Simulation summary

Crystal	System	Theory	Remark	Result
interstitial O near the interface of Al2O3 on cation-terminated In0.5Ga0.5As(001)	0.7 Å into the In0.5Ga0.5As from interface 2, the lower cation-terminated (001) face of In0.5Ga0.5As against Al2O3, bonded to 1 Al + 1 Ga + 1 In at charge 0, bonded to 1 Al + 1 Ga at charge -2	TASK	one site in one model; one charge is only metastable; the defect moves or rebonds away from this site; not converged with the cell's size; the same calculation in HSE06 missed its lab check	transition level above valence band of In0.5Ga0.5As (-1/-2) -0.06 eV
V_As–H complex near the pseudomorphic In$_{0.5}$Ga$_{0.5}$As/InP(001) interface	in the In$_{0.5}$Ga$_{0.5}$As, 0.8 Å away from interface 1	HISS	one site in one model; one charge is only metastable; the same calculation in HSE06 missed its lab check	transition level above valence band of In0.5Ga0.5As (0/-1) 1.09 eV; transition level above valence band of In0.5Ga0.5As (-1/-2) 1.28 eV